Calculated properties

InPO2 (space group R-3m) was studied in PBEsol, where its volume equals 13.8 Å³/atom.
Within r2SCAN, Sc2CS (space group R3m) (biaxially strained by -1% in the (0001) plane) is found to have a lattice constant a of 3.396 Å, a lattice constant c of 18.29 Å, a density of 3.655 g/cm³, a mean distance to the nearest neighbour of 2.400 Å, a shortest distance from Sc to its first shell of neighbours of 2.308 Å and a longest distance from Sc to its first shell of neighbours of 2.336 Å.
Within r2SCAN+D3(BJ), 15R-SiC (space group R3m) (-0.8% biaxial strain in the (11-20) plane) is found to have an energy relative to the unstrained cell of 2.417 meV/atom and a mean in-plane stress, positive in tension of -4.779 GPa.
Ba5SrS2Se4 (space group C2/m) was studied in r2SCAN, where its calculated band gap equals 2.42 eV.
Within HSE06, Pd3Cu (space group P63/mmc) is found to have a density of states within about 0.2 eV of the Fermi level of 0.678 states/eV per atom.
NbTi3Si4 (space group Pmm2) was studied in PBEsol, where its formation energy equals -0.53 eV/atom.
Within OFR2, MgCd2HgSe4 (space group I-42m) (biaxially strained by +1.2% in the (001) plane) is found to have a volume of 27.9 Å³/atom.
Na2SrSe2 (space group P-3m1) was studied in AM05, where its volume equals 27.7 Å³/atom.
Ga4PAsSb2 (space group Pmm2) was studied in HSE06, where its formation energy equals -0.31 eV/atom.
C3S (Ca3SiO5) (space group P-43m) was studied in r2SCAN, where its mean electron effective mass equals 0.45 m_e.
Within PET-OMAD-S (machine-learned potential), silver monoiodide (AgI) (space group Fm-3m) is found to have a bulk modulus of 43 GPa. In the lab, it shows a bulk modulus of 26 GPa (B1, 298 K, high-pressure phase, extrapolated to zero pressure, Birch-Murnaghan fit with K0' assumed 5.4, high-pressure X-ray diffraction).
In3GaP3Sb (space group Pmm2) was studied in PBEsol (remark: without LO-TO splitting), where its highest zone-center phonon frequency equals 331 cm-1.